Simulation summary

lisiguangite (BiCuPtS3), (001) surface, outermost layer Cu, subsurface 2 S, from the bulk band edges by HSE06 → E_vac − E_VBM 5.5 eV
Ho(NO3)3 (P21/c) by HSE06 (remark: 4f levels left out) → computed monolayer bandgap E_g 5.37 eV